DFT results

Q: What does r2SCAN+D4 give for La4S2O4(SO4) [C222]?
A: The energy of formation is -2.91 eV/atom.

Task: estimate the r2SCAN+rVV10 result for AgFeSe2 [P-4m2, tetragonal].
Answer: volume 23.6 Å³/atom

Q: What does HSE06 give for LaBiO2Cl2 [P4/nmm, tetragonal]?
A: The calculated band gap is 3.34 eV.

Task: estimate the DD-r2SCANH with spin-orbit coupling result for bismuth thioiodide [Pmmn, orthorhombic].
Answer: calculated band gap 1.34 eV
Measurements on BiSI (Pnma) find an optical gap of 1.64 eV (optical absorption).